Simulation summary

| Crystal | Space group | Theory | Formation energy from the elements [eV per atom] |
|---|---|---|---|
| Li3Pd2Be13 | P-6m2 | DFT (PBEsol) | -0.1 |
| Ni3Sc12N12H2 | P21/m | DFT (r2SCAN) | -1.8 |
| MoP2S2 | P3m1 | rev-vdW-DF2 | -0.6 |
| Mg4VO5 | R-3m | r²SCAN+U | -2.9 |
| CaMg5Au | Cmcm | DFT (r2SCAN) | -0.3 |
| Sr2RhPd3Ge4 | P-4m2 | DFT (r2SCAN) | -0.7 |
| BaSnTeO6 | P312 | DFT (r2SCAN) | -2.0 |
| Pd4Cu2AgH3 | I4mm | r²SCAN+rVV10 | -0.1 |
| Mo3S4 | R-3 | DFT (r2SCAN) | -0.8 |
| HfTeS | P2/m | r²SCAN+rVV10 | -1.4 |
| Sc2TcAl | Fm-3m | DFT (r2SCAN) | -0.4 |
| Ba4Fe4O11 | I4/mmm | DFT (r2SCAN) | -2.3 |
| TiW18O38 | C2/m | r²SCAN+U | -2.0 |
| Ca2CuO3 | Immm | r²SCAN+U | -2.5 |
| NaMg2Bi2 | P-3m1 | r²SCAN+rVV10 | -0.3 |
| Ba9Si12O15(CN2)6N8 | P1 | PBE0 | -1.8 |
| Cs3NaAl4O8 | P-1 | DFT (r2SCAN) | -2.7 |
| Mg5ZrTa2N8 | P1 | DFT (r2SCAN) | -1.4 |
| Gd2CoOsB4 | P21/m | DFT (r2SCAN) | -0.5 |
| NaHg7 | P-6m2 | DFT (r2SCAN) | -0.1 |
| BeGaNS | P3m1 | DFT (r2SCAN) | -0.9 |
| AgGa2SbS2 | Cmc21 | DFT (r2SCAN) | -0.4 |
| Ni4Si | I4/m | DFT (r2SCAN) | -0.3 |
| Ga3S4 | Fd-3m | DFT (r2SCAN) | -0.6 |